DFT results

## cubic gallium antimonide (GaSb) [F-43m, No. 216], 30-degree Shockley partial, Burgers vector 1/6⟨112⟩, line along ⟨110⟩, glide plane (111), core structure: glide set, with its core atoms paired along the line, dipole array with cores 21 Å apart
HSE06 on r2SCAN geometries results
remark: not checked against measurements
line energy (core, elastic and stacking fault parts, mean of the Ga and Sb cores): 0.315 eV/Å

## cubic niobium (Nb) [Im-3m, No. 229], screw dislocations with b = 1/2⟨111⟩, b = 1/2⟨111⟩, line direction ⟨111⟩, dislocation dipole array with core separation 24 Å
RPBE on PBEsol geometries results
remark: not checked against measurements
line energy (core and elastic parts): 0.375 eV/Å

## cubic cadmium telluride (CdTe) [F-43m, No. 216], positive Frank partial dislocation, b = 1/3⟨111⟩, line direction ⟨110⟩, stacking fault on (111), lowest-energy core structure found, dislocation dipole array with core separation 24 Å
HSE06 on r2SCAN geometries results
remark: not checked against measurements
line energy (core, elastic and stacking fault parts, mean of the Cd and Te cores): 0.582 eV/Å

## cubic carbon (C) [Fd-3m, No. 227], Lomer dislocation, Burgers vector 1/2⟨110⟩, line along ⟨110⟩, glide plane (001), core structure: 5/7 ring, dipole array with cores 12 Å apart
dielectric-dependent r2SCAN hybrid on r2SCAN geometries results
remark: not checked against measurements; the crystal between the cell's cores is strongly sheared
line energy (core and elastic parts): 3.480 eV/Å

## cubic gallium phosphide (GaP) [F-43m, No. 216], perfect dislocation with an angle of 60° between Burgers vector and line direction, Burgers vector 1/2⟨110⟩, line along ⟨110⟩, glide plane (111), core structure: glide set, with a 5/7 ring and a single period, dipole array with cores 19 Å apart
dielectric-dependent r2SCAN hybrid on r2SCAN geometries results
remark: not checked against measurements
line energy (core and elastic parts, mean of the Ga and P cores): 1.127 eV/Å

## cubic silicon carbide (SiC) [F-43m, No. 216], 90-degree Shockley partial, Burgers vector 1/6⟨112⟩, line along ⟨110⟩, glide plane (111), core structure: glide set, with the single-period reconstruction, dipole array with cores 15 Å apart
dielectric-dependent r2SCAN hybrid on r2SCAN geometries results
remark: not checked against measurements
line energy (core, elastic and stacking fault parts, mean of the C and Si cores): 1.456 eV/Å

## cubic zinc selenide (ZnSe) [F-43m, No. 216], non-dissociated screw dislocation, Burgers vector 1/2⟨110⟩, line along ⟨110⟩, core structure: shuffle set, in the middle of a six-membered ring, dipole array with cores 20 Å apart
dielectric-dependent r2SCAN hybrid on r2SCAN geometries results
remark: not checked against measurements
line energy (core and elastic parts): 0.569 eV/Å

## cubic aluminum phosphide (AlP) [F-43m, No. 216], perfect dislocation with an angle of 60° between Burgers vector and line direction, Burgers vector 1/2⟨110⟩, line along ⟨110⟩, glide plane (111), core structure: shuffle set, with a fivefold column, dipole array with cores 18 Å apart
dielectric-dependent r2SCAN hybrid on r2SCAN geometries results
remark: not checked against measurements
line energy (core and elastic parts, mean of the Al and P cores): 1.327 eV/Å

## cubic boron phosphide (BP) [F-43m, No. 216], 90-degree Shockley partial, Burgers vector 1/6⟨112⟩, line along ⟨110⟩, glide plane (111), core structure: glide set, with the double-period reconstruction, dipole array with cores 16 Å apart
HSE06 on r2SCAN geometries results
remark: not checked against measurements
line energy (core, elastic and stacking fault parts, mean of the B and P cores): 1.082 eV/Å

## AlAs [F-43m], Lomer edge dislocation, Burgers vector 1/2⟨110⟩, line along ⟨110⟩, glide plane (001), core structure: 5/7 ring, dipole array with cores 20 Å apart
dielectric-dependent r2SCAN hybrid on r2SCAN geometries results
remark: not checked against measurements; the crystal between the cell's cores is strongly sheared
line energy (core and elastic parts, mean of the Al and As cores): 1.168 eV/Å

## cubic copper (Cu) [Fm-3m, No. 225], edge dislocation with Burgers vector 1/2⟨110⟩, b = 1/2⟨110⟩, line direction ⟨112⟩, slip plane (111), periodic dislocation dipole, core separation 22 Å
GGA-PBEsol results
remark: not checked against measurements
line energy (core and elastic parts): 0.592 eV/Å
prelogarithmic elastic factor: 0.294 eV/Å
excess volume per unit length: 2.5 Å³/Å